First-principles data

NbLi₃S₄ (space group P4̄3m), at the lattice parameters of Li₃CrS₄ | PET-OMat-S (machine-learned potential) | arithmetic mean of the Voigt and Reuss shear moduli 13.70 GPa | Young's modulus E in the Hill approximation 32.06 GPa | elastic stiffness coefficient c11 43.08 GPa | elastic stiffness coefficient c12 2.74 GPa | elastic stiffness coefficient c44 10.53 GPa | Poisson's ratio (Voigt–Reuss–Hill average) 0.170
Ta4RuAl11 (space group C222) | GGA-PBE | mean atomic volume 15.8 A^3/atom
Ba₃C (space group P6₃/mcm), (0001) biaxial strain, ε = +1% | GGA-PBE | lattice parameter along the a axis 7.856 angstrom | cell length c 7.367 angstrom | theoretical density 3.576 g/cm³ | ⟨d_NN⟩ 2.818 angstrom | smallest first-neighbour distance of barium 2.818 angstrom | maximum first-shell Ba–neighbour separation r_max 2.818 angstrom
ZnMgSe₂ (space group P3m1) | GGA-PBE | isotropic aggregate V_P 4.308 km/s | transverse wave speed c_T in a polycrystalline solid 2.182 km/s | Debye temperature from elastic wave velocities 248.1 K
CoPtCu (space group P3m1), on the lattice of CoAgCu | optB88-vdW | magnetic moment per atom 0.00 Bohr magnetons per atom
VRuO₄ (space group Cmmm) | BLYP | average DOS within approximately ±0.2 eV of the Fermi level 0.617 states/eV per atom
Ti₂HfSr₃O₉ (space group P4/mmm), ε_[001] = +2.4%, uniaxial | GGA-PBEsol | mean atomic volume 12.7 A^3/atom
Zn2HfSiO6 (space group R3) | MS2 | electron band mass 0.35 m₀